| Crystal | Symmetry | System | Method | Remark | Result |
|---|---|---|---|---|---|
| La2PSr | R3m | - | HSE06 | - | theoretical band gap 0.0 eV |
| B2Ba2CdO6 | - | thin (100)-oriented layer, thickness ~8 Å, Ca replacing the outermost Ba atoms | PBEsol+SOC | - | ionization potential 5.4 eV |
| GeSeTe3Zr | Cmc21 | - | HISS+SOC | - | theoretical smallest direct gap 1.292 eV; hole mass (harmonic mean over directions) 0.487 m_e |
| TaMoSe4 | Cm | sheet, 1 layer | BEEF-vdW | - | ionization potential 5.6 eV |
| NiCuS4 | C2/c | sheet, 2 layers | HISS | - | work function 5.8 eV |
| (10-11)-oriented As2O6Ra surface | P-31m | 3.5 Å slab | HSE06 | - | theoretical band gap 5.4 eV |
| Al3Ge2Mg3Zn | P31m | neutral Zn-on-Al antisite defect, 27-atom host supercell, chemical potentials taken from the elemental phases | r²SCAN | - | formation energy -0.1 eV |
| FeNbSi2Y2 | P-4m2 | Ru-for-Fe substitution, site fraction 1/4 | r²SCAN | doubtful | density of states within about 0.4 eV of the Fermi level 0.652 states/eV per atom; net spin moment of the cell 6.755 μB |
| La3Pt8Y | Cm | Ag-for-Pt substitution (site 1 of 4), site fraction 1/24 | PBEsol | - | substitution energy 1.4 eV |
| MnMoO6Te | - | S-for-O substitution (3-fold site) in a sheet, site fraction 1/24 | HSE03 | not the ground state; doubtful | electron affinity 4.7 eV |
| Ru2CoNi2Al5 | P4/mmm | Fe substituting for Ru, 1 in 8 | PBEsol | - | density of states within about 0.4 eV of the Fermi level 0.521 states/eV per atom; spin polarisation near the Fermi level -3.48 %; net spin moment of the cell 2.426 μB; largest spin moment on one atom 0.686 μB |
| CuNi8 | I4/mmm | - | SOGGA | doubtful: it includes the strain energy of another functional's geometry | formation energy 0.0 eV per atom |
| HfPt4Sb4Zr2 | Fmm2 | Cu-for-Pt substitution, site fraction 1/12 | r²SCAN | - | lattice constant a 8.982 Å; lattice constant b 8.990 Å; lattice constant c 12.53 Å; mean distance from the doped site to its 7 nearest neighbours 2.692 Å; change in volume per atom -0.563 % |
| HfSi2Ta2 | P4/mbm | - | LAK | - | density of states within about 0.4 eV of the Fermi level 0.246 states/eV per atom |
| Mo3Ir | Pm-3n | Zn substituting for Ir, 1 in 8 | HSE06 | - | density of states within about 0.4 eV of the Fermi level 0.824 states/eV per atom |
| Al6GaSb7 | R3m | neutral Sb vacancy defect (site 7 of 7), 42-site supercell | HSE06 | - | theoretical gap between filled and empty levels 0.000 eV |
| (001)-oriented Au2CsF7 surface | C2/c | 12.6 Å slab | r²SCAN | - | ionization potential 8.1 eV |
| MnSb2Sc3Zr3 | P-62m | - | r²SCAN | - | density of states within about 0.4 eV of the Fermi level 0.841 states/eV per atom; spin polarisation near the Fermi level 34.19 %; largest spin moment on one atom 2.963 μB |
| ordered LaCuAl0.5Ga2.5 | Amm2 | - | PBEsol | - | volume 19 Å³ per atom |
| (010)-oriented CHf2N2Nb2 surface | Imm2 | 4.5 Å slab | r²SCAN | - | work function 3.1 eV |
| Ta2Rh2In | - | (001) film, about 8 Å thick (on the ordered crystal's own axes), with V for the outermost Ta | r²SCAN | - | density of states within about 0.2 eV of the Fermi level 1.088 states/eV per atom; spin polarisation near the Fermi level 81.82 %; largest spin moment on one atom 2.149 μB |
| BaC2F2O6Pb2 | R-3m | nanosheet, 1 monolayer | BEEF-vdW | - | ionization potential 5.5 eV |
| (11-20)-oriented ordered ScTe0.5S0.5 surface | P63/mmc | 5.7 Å slab | r2SCAN+SOC | doubtful: it includes the strain energy of another functional's geometry | surface energy 0.9 J/m² |
| Sc5SeS5 | P-1 | (010) surface, 16.4 Å film | r²SCAN | - | density of states within about 0.2 eV of the Fermi level 0.362 states/eV per atom |